{"formula": "Al2O3 (amorphous, 7.2 surface F per nm²)", "case": "Si atom (bonded to H and 3 C) of intact adsorbed SiHMe3, adsorbed at a surface density of 0.90 × 10¹⁴ per cm²", "xc": "HSE06 ΔSCF on r2SCAN+rVV10 geometries", "remark": "not checked against measurements; one small patch, and a learned potential made the glass; the surface is metastable, as it has a lower form", "core-level Si 2p3/2 binding-energy shift (relative to Si bonded to H and 3 C in gaseous SiHMe3) [eV]": 1.06}
{"formula": "near-interface N vacancy in Al2SiO5/GaN(0001)", "case": "0.8 Å into the GaN from interface 2, the N face, (000-1), of GaN against Al2SiO5, at a site bonded to 3 Ga + 1 Si, Fermi level at the VBM of GaN, against N2 molecules", "xc": "HISS", "remark": "one site in one model; includes a wider rearrangement of the stack; not checked against measurements", "E^f (q = +3) [eV]": -2.76, "E^f (q = +2) [eV]": -1.59, "E^f (q = +1) [eV]": -0.51, "E^f (q = 0) [eV]": 3.37}